Computed values

## IrRh$_{4}$ (space group I4/m, tetragonal)
DFT (r2SCAN) results
lattice parameter a: 6.022 angstrom
lattice constant c: 3.806 angstrom
density ρ: 14.53 g/cc
average nearest-neighbor distance: 2.681 angstrom

## InOSc$_{3}$ (space group Pm$\bar{3}$m, cubic), [111] axis strained uniaxially by +1%
hybrid DFT (HSE06) results
calculated bandgap energy: 0.00 eV

## zinc blende ZnS
GW (G0W0@HSE06) results
calculated direct band gap: 3.817 eV
expt.: band gap 3.7 eV (sphalerite, 0 K)

## AgAl$_{5}$BaNi (space group C2/m, monoclinic), [010] axis strained uniaxially by +0.75%
DFT (r2SCAN) results
calculated bandgap energy: 0.00 eV